{"compound": "substitutional hydrogen on an oxygen site, H_O, in amorphous indium gallium zinc oxide (In:Ga:Zn = 2:1:3)", "system": "site mean, EF set to the CBM, μ values = ½E(O2) and ½E(H2)", "method": "DD-PBE0", "remark": "a learned potential made the glass; not checked against measurements; some of its traps are shallow in r2SCAN, and may ionise in a larger cell", "formation energy of the defect in the -1 charge state [eV]": 4.17}
{"compound": "CH3N(CH2)NH2 adsorbed on the W (110) facet", "method": "rev-vdW-DF2", "remark": "this method missed its lab check", "ΔEf (vs. CH4(g), NH3(g), H2(g)) [eV]": 1.37}
{"compound": "F_O in a-In2O3", "system": "mean over 4 sites with 3 In around the defect's anion, Fermi level at the conduction band minimum, against ½F2 and ½O2", "method": "HSE", "remark": "a learned potential made the glass; not checked against measurements; the sites that gave a value needn't be typical; some sites trap no further electrons; some of its traps are shallow in r2SCAN, and may ionise in a larger cell", "formation energy of the defect in the -1 charge state [eV]": 1.10}
{"compound": "substitutional F at the O site in a-InGaZnO with In:Ga:Zn = 4:2:3", "system": "Fermi energy at the conduction band edge, ½F2 and ½O2 reference states, O site formerly bound to Ga (1.80 Å), Zn (1.89 Å), In (2.14 Å)", "method": "HSE", "remark": "a learned potential made the glass; not checked against measurements; one site in one model; the ion has left its site, so it's more like an interstitial near a neutral vacancy", "formation energy of the defect in the -1 charge state [eV]": 0.70}